Computed values

K3H2F [P-3m1, no. 164]; r2SCAN meta-GGA; elastic tensor component C44: 15.21 GPa; VRH Poisson's ratio: 0.227; longitudinal wave velocity of the polycrystalline aggregate: 4.540 km/s; vt (polycrystal): 2.699 km/s; elastic-constant Debye temperature TD: 322.2 K